Simulation summary

Q: What does r²SCAN give for the (1 1 0) surface of monoclinic Co2 Fe8 Ga1 (space group C2/m, #12)?
A: The surface energy γ is 2.49 J m⁻².

Q: What does r²SCAN+rVV10 give for monoclinic Co1 Na1 O8 S2 (space group C2/m, #12) (nonmagnetic calculation)?
A: The mean atomic volume is 11.1 A^3/atom.